rhombohedral In3AlP2Sb2 (space group R3m, no. 160), neutral In vacancy (next to 1 P and 3 Sb), 32-atom cell, chemical potentials of the pure elements | DFT-PBE (remark: doubtful: it includes the strain energy of another functional's geometry) | E_form: 0.46 eV